First-principles data

Q: What does HSE give for Y2ZnS4 (yttrium zinc sulfide) [Fd-3m, cubic]?
A: The theoretical band gap is 1.6 eV.

Task: estimate the HSE result for Ca3Bi2O (calcium bismuth oxide) [Pbam, orthorhombic].
Answer: theoretical band gap 0.0 eV

Q: What does HSE give for Mg3In2S6 (magnesium indium sulfide) [R3, rhombohedral]?
A: The theoretical band gap is 2.7 eV.

Q: What does HSE give for Cs2HoF5 [Pnma] (remark: 4f levels left out)?
A: The theoretical band gap is 8.8 eV.